* monoclinic WO3(100) surface (space group P2/c): DFT-r2SCAN (remark: may be polar) specific surface energy 2.30 J/m^2
* rhombohedral Y2Cu3Zn14(01-11) surface (space group R-3m): DFT-r2SCAN specific surface energy 1.40 J/m^2
* trigonal TiV2Mo6(11-20) surface (space group P-31m): DFT-r2SCAN specific surface energy 3.11 J/m^2
* monoclinic CsHgAlSe3(010) surface (space group P21/c): DFT-r2SCAN specific surface energy 0.09 J/m^2
* orthorhombic LuGa2Al(001) surface (space group Cmcm): DFT-r2SCAN specific surface energy 1.23 J/m^2
* monoclinic Be2InGa3Sn2As8(111) surface (space group P2): DFT-r2SCAN (remark: may be polar) specific surface energy 0.85 J/m^2
* tetragonal AgBeAuSiTe4(121) surface (space group I-4): DFT-r2SCAN (remark: may be polar) specific surface energy 0.34 J/m^2
* Ta3N (space group R-3c), (11-26) surface: DFT-r2SCAN specific surface energy 2.81 J/m^2
* rhombohedral MgFe2PdO6(01-12) surface (space group R3): r2SCAN+U (remark: may be polar) specific surface energy 1.38 J/m^2
* Sc3SnB (space group Pm-3m), (110) surface: DFT-PBEsol specific surface energy 1.70 J/m^2
* cubic PtSbAs(210) surface (space group P213): r2SCAN+rVV10 (remark: may be polar) specific surface energy 1.55 J/m^2
* SiTe2O8 (space group C2), (31-1) surface: DFT-r2SCAN (remark: may be polar) specific surface energy 1.44 J/m^2